DFT-HSE06 predicts that Na2MgO2 (space group Pnma) has a calculated minimum direct band gap of 3.75 eV.